compound; space group; case; theory; remark; substitution energy E_sub [eV]
CrGaAl2; I4/mmm; Co substituting for Cr, 1 in 8; hybrid DFT (HSE06); -; 0.34
barium gold tin sulfide (BaAu₂SnS₄); I222, No. 23; Cl incorporated on the S sublattice, substitution level 1/16; TM; doubtful: it includes the strain energy of another functional's geometry; 0.41
LiNbO₂ (lithium niobite); P6₃/mmc, No. 194; Ca incorporated on the Nb sublattice, substitution level 1/8; DFT-PBEsol; doubtful; 2.15
silver mercury aluminum sulfide (AgHg₂AlS₄); I4̄2m, No. 121; Pb incorporated on the Ag sublattice, substitution level 1/5; SCAN; doubtful: it includes the strain energy of another functional's geometry; 0.66
indium gallium phosphide (In₂GaP₃); P2₁, No. 4; Cd incorporated on the In sublattice (site 2 of 2), substitution level 1/8; DFT (r2SCAN); -; 1.15
RbPt2S3; R-3m; Co substituting for Pt (6-fold site), 1 in 8; PET-OMat-S (machine-learned potential); -; 0.50
MnRh4AuGa2; P4/mmm; Al substituting for Ga (next to 4 Au and 8 Rh), 1 in 8; DFT-PBEsol; -; -0.62
WP2; C2/m; S substituting for P (8-fold site), 1 in 24; DFT-PBEsol; -; 0.56
IrBiSe; P213; Sn substituting for Bi, 1 in 8; MACE-MPA-0 (machine-learned potential); -; -0.22
lithium cadmium indium selenide (LiCdInSe₃); Cm, No. 8; P incorporated on the Se sublattice (next to 1 Cd, 2 In and 1 Li), substitution level 1/18; DFT (r2SCAN); -; 2.37
rhombohedral lanthanum aluminum oxide; R3̄c, No. 167; B incorporated on the Al sublattice, substitution level 1/8; DFT (r2SCAN); doubtful; 4.20
As₂Ga₃In₃Sb₄; Pmm2, No. 25; B incorporated on the Ga sublattice (site 1 of 3), substitution level 1/6; BEEF-vdW; doubtful: it includes the strain energy of another functional's geometry; 1.89